First-principles data

InGaSTe [Pm, No. 6] (+1% (001) biaxial strain) was studied in LDA, where its average volume per atom equals 25.7 A^3/atom.